When the etch step (*Si)2(*SiH)SiF + HF(g) → (*Si)2SiF2 + *SiH2 (HF breaking the Si-Si dimer bond) on (2×1)-reconstructed Si(100) carrying one H on every dimer atom (1.18 nm² surface cell) is calculated with transition-state theory on rev-vdW-DF2//r2SCAN+rVV10 (remark: r2SCAN+rVV10 missed its lab check on barriers), the lg(r/s⁻¹) per free surface site at 25 °C, starting from the gas at a pressure of 1 Torr is -14.1, the lg(r/s⁻¹) per free surface site at 250 °C, starting from the gas at a pressure of 1 Torr is -6.7, the lg(r/s⁻¹) per free surface site at 600 °C, starting from the gas at a pressure of 1 Torr is -2.6, the log10 of the first-order rate constant in s⁻¹ for reaction of the adsorbed reactant at 25 °C is -9.7, the log10 of the first-order rate constant in s⁻¹ for reaction of the adsorbed reactant at 250 °C is -0.2 and the log10 of the first-order rate constant in s⁻¹ for reaction of the adsorbed reactant at 600 °C is 4.9.